r2SCAN+rVV10 predicts that rhombohedral KSc12S16 (R-3m) has a formation energy of -2.14 eV per atom.
r2SCAN gives rhombohedral Be2SnO4 (R-3) a shear modulus of 60 GPa and a Young's modulus of 158 GPa.